Task: estimate the DFT-PBEsol result for ordered Ge0.5Si2.5N4 [I-4, #82] (biaxially strained by +3% in the (001) plane).
Answer: volume 10.1 Å³ per atom

Task: estimate the rev-vdW-DF2 result for WMoSeTe3 [P3m1] (-0.8% biaxial strain in the (0001) plane).
Answer: lattice constant a 3.450 Å, lattice constant c 13.86 Å, density 8.620 g/cm³, mean distance to the nearest neighbour 2.670 Å, shortest distance from Te to its first shell of neighbours 2.723 Å and longest distance from Te to its first shell of neighbours 2.726 Å

Task: estimate the DFT-PBEsol result for Na2OsCl3Br3 [Fmm2, #42].
Answer: computed band gap 0.00 eV

Experiment gives MgAg (Pm-3m) a bulk modulus of 66.2 GPa (beta', single crystal, 250 K, from single-crystal elastic constants).
Task: estimate the PET-OMat-S (machine-learned potential) result for B2 MgAg [Pm-3m].
Answer: bulk modulus 62 GPa